DFT results

Q: What does PET-OMat-S+D3(BJ) (machine-learned potential) give for substitutional Mg on the Ag site (next to 3 Br and 3 Cl) in Ag3Br2Cl in P-3m1 (1 in 12)?
A: The substitution energy E_sub is -2.09 eV.

Q: What does DFT (PBEsol) give for the (11-20) surface of LuF3 in P-3m1 (3.9 Å film)?
A: The ionisation energy is 9.73 eV.

Q: What does PET-OMat-S (machine-learned potential) give for a neutral missing B atom in B2Hf in P-3m1 (54-atom cell, B-rich)?
A: The defect formation enthalpy ΔHf is 2.82 eV.

Q: What does DFT (LDA) give for CHfNW in P31m?
A: The formation energy is -0.81 eV per atom.

Task: estimate the DFT (PBE) result for an AgAuNi2(010) slab in C2/m (5.5 Å film).
Answer: surface formation energy 1.21 J m-2

Task: estimate the PET-OMat-S (machine-learned potential) result for an atomically thin sheet of BaHf2Se12Sr (remark: doubtful: the cell and its end members may not have kept one structure).
Answer: ΔE_mix vs. isostructural 2D SrHfSe6 and 2D BaHfSe6 1.011 meV/atom

Task: estimate the DFT (LDA) result for substitutional Ta on the Zr site (site 1 of 2) in ordered Hf0.25Zr0.75O2 in Amm2 (1 in 6).
Answer: total magnetization of the cell 0.904 Bohr magnetons and largest single-site spin moment (m_max) 0.565 Bohr magnetons

Task: estimate the hybrid DFT (HSE06) result for a sheet of 3R-MoSSe in R3m (2 layers) (remark: doubtful).
Answer: ionisation energy 4.82 eV

Task: estimate the PET-MAD-S 1.6 (machine-learned potential) result for substitutional Si on the Al site in AlCuGe2P4 in I-4 (1 in 4).
Answer: substitution energy E_sub 1.17 eV

Task: estimate the DFT (PBEsol) result for substitutional Sb on the Mg site in As2Mg2Sr in P-3m1 (under -3% of biaxial strain in the (0001) plane (on the ordered crystal's own axes), 1 in 12) (remark: doubtful: the moment doesn't fit the electron count, so bands are partly filled on this k-mesh).
Answer: total magnetization of the cell 0.556 Bohr magnetons and largest single-site spin moment (m_max) 0.118 Bohr magnetons

Task: estimate the DFT (PBEsol) result for GaIn4P2Sb3 in Cm.
Answer: calculated energy of the lowest unoccupied state relative to the highest occupied state 0.000 eV

Q: What does DFT (PBEsol) give for an Al2As3Ga(100) slab in Imm2 (8.0 Å film)?
A: The conduction band minimum below the vacuum level is 4.25 eV.